Calculated properties

* RuPtCuAl$_3$ (I4/mmm, tetragonal): HISS (remark: doubtful: the cell and its end members may not have kept one structure) energy of mixing from Ru2CuAl3 and Pt2CuAl3 in the P4/mmm structure -43.76 meV/atom
* RuPt3Cu2Al6 (I4mm): PET-MAD-S 1.6 (machine-learned potential) (remark: doubtful: the cell and its end members may not have kept one structure) energy of mixing from Ru2CuAl3 and Pt2CuAl3 in the P4/mmm structure -18.89 meV/atom